Computed values

As4CZr4 (space group I4/mmm, #139), (100) surface, film thickness 7.0 Å by PBEsol => vacuum work function 4.21 eV